## tetragonal IrRu in I4₁/amd
LDA results
density of states N(E) averaged over approximately E_F ± 0.4 eV: 0.960 states/eV per atom

## monoclinic Nb₆C₅ in C2/m, Ta substituting for Nb (TaNb) (site 1 of 2), 1-in-18 replacement
BEEF-vdW results
density of states N(E) averaged over approximately E_F ± 0.4 eV: 0.355 states/eV per atom

## cubic AlZn₇ in Fm3̄m, neutral vacancy on the Zn sublattice (VZn) (next to 12 Zn), supercell of 32 atoms
HSE06 results
density of states N(E) averaged over approximately E_F ± 0.4 eV: 0.256 states/eV per atom

## trigonal AlWN₂ in P3m1, neutral vacancy on the Al sublattice (VAl) (site 1 of 2), supercell of 32 atoms
r2SCAN results
density of states N(E) averaged over approximately E_F ± 0.4 eV: 0.269 states/eV per atom

## orthorhombic Sn₂Au₂CuAg in Cmme
PBEsol results
density of states N(E) averaged over approximately E_F ± 0.4 eV: 0.320 states/eV per atom
arithmetic mean of the Voigt and Reuss shear moduli: 29.37 GPa
VRH Young's modulus: 80.46 GPa
Poisson's ratio (Hill): 0.370
speed of sound (longitudinal, polycrystalline): 3.470 km/s
polycrystalline transverse sound velocity: 1.576 km/s

## Ba2Zn in I4/mmm, Mg substituting for Zn, 1 in 9
HSE06 results
density of states N(E) averaged over approximately E_F ± 0.4 eV: 0.867 states/eV per atom

## L10 VIr in P4/mmm, Ga substituting for Ir, 25% Ga
LDA results
density of states N(E) averaged over approximately E_F ± 0.4 eV: 0.920 states/eV per atom

## tetragonal Cu₃AsS₄, Bi substituting for S (BiS), 1-in-16 replacement
mBEEF results
density of states N(E) averaged over approximately E_F ± 0.4 eV: 0.284 states/eV per atom

## MgAu14Al in P4/mmm, In substituting for Au (site 4 of 5), 1 in 28
GAM results
remark: doubtful: the k-mesh, or the interpolation on it, may be too coarse
density of states N(E) averaged over approximately E_F ± 0.4 eV: 0.310 states/eV per atom

## tetragonal Cu₂AgI₄ in I4̄
HSE06 results
density of states N(E) averaged over approximately E_F ± 0.4 eV: 0.638 states/eV per atom

## La2AlSi2 in P4/mbm, neutral Al vacancy, 30-atom cell
BEEF-vdW results
density of states N(E) averaged over approximately E_F ± 0.4 eV: 0.468 states/eV per atom

## NbO in Pm-3m
EV93 results
density of states N(E) averaged over approximately E_F ± 0.4 eV: 0.388 states/eV per atom

## tetragonal Ru₂BaBP in I4mm, neutral O in an interstitial position (Oᵢ), supercell of 25 atoms
r2SCAN results
density of states N(E) averaged over approximately E_F ± 0.4 eV: 0.281 states/eV per atom

## monoclinic W₆Ta₅Hf in C2/m, neutral Ta antisite on the W site (TaW) (14-fold site), supercell of 24 atoms
PBEsol results
density of states N(E) averaged over approximately E_F ± 0.4 eV: 0.898 states/eV per atom

## LaYb3S6 in P21/m, Cl substituting for S (site 1 of 6), 1 in 24
PBEsol results
density of states N(E) averaged over approximately E_F ± 0.4 eV: 3.708 states/eV per atom

## trigonal Al₃Co₄Ti₂ in P3̄m1
HSE12 results
density of states N(E) averaged over approximately E_F ± 0.4 eV: 0.214 states/eV per atom
spin polarisation near the Fermi level: 51.17 %
highest spin moment of any atom: 1.776 μ_B

## tetragonal Pd₅CrTe in P4/mmm
PBEsol results
remark: not the ground state
density of states N(E) averaged over approximately E_F ± 0.4 eV: 0.837 states/eV per atom
spin polarisation near the Fermi level: 62.79 %
highest spin moment of any atom: 3.252 μ_B

## cubic In₁₅TaPd₁₆ in Fm3̄m
HSE06 results
density of states N(E) averaged over approximately E_F ± 0.4 eV: 0.348 states/eV per atom

## rhombohedral V₇Ti in R3̄m, neutral vanadium antisite on the Ti site, supercell of 32 atoms
PBEsol results
density of states N(E) averaged over approximately E_F ± 0.4 eV: 1.664 states/eV per atom

## orthorhombic SnGe₅C₂ in Pmm2
r2SCAN results
remark: doubtful
density of states N(E) averaged over approximately E_F ± 0.4 eV: 0.251 states/eV per atom

## cubic Co₇Zr₄Ge₆ in Im3̄m, Fe substituting for Co (FeCo) (6-fold site), 1-in-14 replacement
PBEsol results
density of states N(E) averaged over approximately E_F ± 0.4 eV: 0.515 states/eV per atom

## CaRuPtSi2 in I-4m2
HSE06 results
density of states N(E) averaged over approximately E_F ± 0.4 eV: 0.256 states/eV per atom

## monoclinic BiSc₅Te₄ in C2/m, P substituting for Te (PTe) (site 1 of 2), 1-in-12 replacement
r2SCAN results
density of states N(E) averaged over approximately E_F ± 0.4 eV: 0.605 states/eV per atom

## Ir2Si in Pnma
HSE06 results
density of states N(E) averaged over approximately E_F ± 0.4 eV: 0.336 states/eV per atom